DFT results

Crystal, Space group, Case, Functional, Result
Ni3Ti-type TiPt₃, -, "La replacing Ti (LaTi) (site 2 of 2), substitution level 1/8", HSE06 hybrid DFT, density of states within about 0.4 eV of the Fermi level 0.293 states/eV per atom
YNi4Al, Cmmm, -, SOGGA, density of states within about 0.4 eV of the Fermi level 0.686 states/eV per atom
orthorhombic Sc₅As₂Se₂, "Cmce, No. 64", "vanadium replacing Sc (next to 4 As and 2 Se), substitution level 1/20", HSE06 hybrid DFT, density of states within about 0.4 eV of the Fermi level 0.529 states/eV per atom
monoclinic Co₆AgCu, "C2/m, No. 12", "Ir replacing Co (IrCo) (next to 2 Ag, 8 Co and 2 Cu), substitution level 1/24", DFT (PBEsol), density of states within about 0.4 eV of the Fermi level 1.199 states/eV per atom; spin polarisation near the Fermi level -70.04 %; net spin moment of the cell 39.15 μB; largest spin moment on one atom 1.773 μB
Zr4C3P, R-3m, "neutral Zr vacancy (3-fold site), 32-atom cell", r²SCAN+SOC, density of states within about 0.4 eV of the Fermi level 0.244 states/eV per atom
cubic BaCaZnIn, "F-43m, No. 216", "neutral H interstitial (Hᵢ), calculated in a cell of 32 atoms", r²SCAN+SOC, density of states within about 0.4 eV of the Fermi level 0.646 states/eV per atom
NiAs-type AlAs, P63/mmc, "Cl substituting for As, 1 in 18", HSE06 hybrid DFT, density of states within about 0.4 eV of the Fermi level 0.110 states/eV per atom
tetragonal YSi₃, "I4/mmm, No. 139", -, BEEF-vdW, density of states within about 0.4 eV of the Fermi level 0.365 states/eV per atom